First-principles data

| Compound | Symmetry | System | Theory | Remark | Result |
|---|---|---|---|---|---|
| wurtzite AlN:Be (12.5% of cation sites) with compensating N vacancies (4.17% of N sites) | - | stress-free, Al42Be6N46 SQS supercell, one configuration | GGA-PBEsol | - | piezoelectrically stiffened longitudinal sound velocity along the c axis 10.56 km s⁻¹ |
| neutral As atom interacting with a neutral Tc atom in vacuum | - | lowest-energy spin-unrestricted solution found | scalar-relativistic r2SCAN | - | excess of α over β electrons at an interatomic distance of 0.8 Å 0.00; excess of α over β electrons at an interatomic distance of 0.9 Å 0.00; excess of α over β electrons at an interatomic distance of 1 Å 0.00; excess of α over β electrons at an interatomic distance of 1.1 Å 0.00; excess of α over β electrons at an interatomic distance of 1.3 Å 2; excess of α over β electrons at an interatomic distance of 1.4 Å 2 |
| α-Al2O3 | R-3c | interstitial Ni, charge 0, atom: O with 4 Al at 1.82 to 2.08 Å and 1 Ni at 1.83 Å, 1.8 Å from the defect | r²SCAN | - | QTAIM atomic charge of O in the ground state -1.60 e; O Bader charge variation ΔQ with respect to the perfect lattice 0.08 e |
| non-crystalline InGaZnO4 | - | Zn atom (bonded to 4 O; 3.04 Å from the defect) at interstitial H (charge -1; as H on metal; nearest metals Zn at 1.6 Å, Zn at 1.7 Å, Zn at 3.0 Å, Ga at 3.1 Å and Zn at 3.2 Å) | LAK on r2SCAN geometries | such values missed their lab check; a learned potential made the glass; usually not the lowest form at this charge | ⁶⁷Zn C_Q 32.8 MHz |
| reaction [As(OH)3] + C2H5NO2 ⇌ [As(C2H4NO2)(OH)2] + H2O in aqueous solution | - | ligand, in any protonation state: glycinate | ωB97M-V/SMD//B3LYP-D4 with 12 explicit outer waters plus a DLPNO-CCSD(T) correction found without them | not checked against measurements, and ωB97M-V/SMD's mean absolute error on binding constants is 1.8 log units; a structure keeps a stray imaginary mode | log K at 25 °C -5.4 |
| rock-salt MgO with 4 Be for Mg in 16 formula units | - | one quasi-random cell, (001) film at +1% biaxial strain, space group P1, pseudocubic axes a ≤ b, single domain at 0 K and fixed strain | GGA-PBEsol | the same calculation in r2SCAN+rVV10 missed its lab check; r2SCAN+rVV10 misses the rise in permittivity seen in real (Be,Mg)O films | min. principal dielectric constant (static) 9.25; intermediate principal static relative permittivity 9.99; largest eigenvalue of the static dielectric tensor 12.0 |
| reaction RhHCl2* + H* → RhCl2* + H2* on the Rh(111) surface | - | - | harmonic transition-state theory on r2SCAN+rVV10//rev-vdW-DF2 | the same calculation in rev-vdW-DF2 missed its lab check on barriers; only an estimate, as no saddle converged; the slab's lower magnetic state isn't used | log10 of the forward rate constant in site⁻¹ s⁻¹ at 200 °C and unit coverages 7.3; log10 of the forward rate constant in site⁻¹ s⁻¹ at 300 °C and unit coverages 8.3; log10 of the forward rate constant in site⁻¹ s⁻¹ at 400 °C and unit coverages 9.1; log₁₀(k_−1/s⁻¹), reverse step, per site with θ = 1 for each reacting adsorbate, T = 300 °C 12.0 |
| non-crystalline W80O20 | - | melted and then quenched | GGA-PBEsol | a learned potential made the glass | separation of the closest pair of O atoms 2.28 Å; smallest distance between oxygen and tungsten atoms 1.85 Å; separation of the closest pair of W atoms 2.42 Å |